Calculated properties

r2SCAN meta-GGA gives a B interstitial defect in magnesium aluminum oxide spinel (#227) (remark: the spin is unsure; a lower state may be missing) a μ_B in the PAW sphere at defect charge state q = -1 of 0.58 μB and a μ_B in the PAW sphere at defect charge state q = -2 of 0.32 μB.